Simulation summary

## La₃Hg₂ (space group I4/mmm)
r²SCAN results
400–700 nm absorption cross section per volume of a sphere in water in the small-particle limit: 21 μm²/μm³
700–1350 nm absorption cross section per volume of a sphere in water in the small-particle limit: 4.9 μm²/μm³

## Na₄NiRuO₆ (space group C2)
r2SCAN+U results
electron effective mass me* at 9° from the (001) normal: 9.1 m₀
conduction-band effective mass along b: 13 m₀